Simulation summary

r²SCAN+rVV10 gives Y₃SiTe₂ (space group Immm) an Y 4d orbital occupancy per atom of 2.1, an Y 4d-band center vs. EF (occupied states) of -3.10 eV, a Si 3p orbital occupancy per atom of 3.3, a Si 3p-band center vs. EF (occupied states) of -1.94 eV, a Te 5s orbital occupancy per atom of 1.6 and a Te 5s-band center vs. EF (occupied states) of -12.52 eV. r2SCAN predicts that Ir₆WZr (space group P6̄m2) has an imaginary part of the dielectric constant due to interband transitions at 0.5 eV of 37, an imaginary part of the dielectric constant due to interband transitions at 0.75 eV of 34, an imaginary part of the dielectric constant due to interband transitions at 1 eV of 29, an imaginary part of the dielectric constant due to interband transitions at 1.25 eV of 33, an imaginary part of the dielectric constant due to interband transitions at 1.5 eV of 30 and an imaginary part of the dielectric constant due to interband transitions at 2 eV of 33. r2SCAN gives AlIr₂TiLa (space group I4̄m2) a real part ε1 of the complex permittivity for 633 nm light of 5.4 and an imaginary permittivity ε″ at 633 nm of 16. r2SCAN predicts that IrY₂Si (space group Amm2) has a stiffness coefficient c11 of 134 GPa, a stiffness coefficient c12 of 92.5 GPa, a stiffness coefficient c13 of 95.6 GPa, a stiffness coefficient c22 of 124 GPa, a stiffness coefficient c23 of 66.5 GPa and a stiffness coefficient c33 of 135 GPa.